According to PBEsol, RbCl2 (C2/m) has a density of 2.490 g/cm³, a mean distance to the nearest neighbour of 2.705 Å, a lattice constant a of 19.95 Å, a lattice constant b of 4.538 Å, a lattice constant c of 4.607 Å and a β of the conventional cell of 90.57 °.